wurtzite aluminium nitride, pair made of a calcium dopant on an aluminum site and a lithium dopant on an aluminum site (Ca_Al–Li_Al), charge -2, spin 1/2, about Cs symmetry, nucleus: Al with 4 N at 1.86 to 1.90 Å, 4.5 Å from the atom with the most spin, mean of 2 alike / hybrid DFT (HSE06) (remark: the isotropic part lacks core polarization) / principal ²⁷Al hyperfine value (smallest in size) 1.98 MHz / principal ²⁷Al hyperfine value (middle in size) 2.01 MHz / principal ²⁷Al hyperfine value (largest in size) 5.17 MHz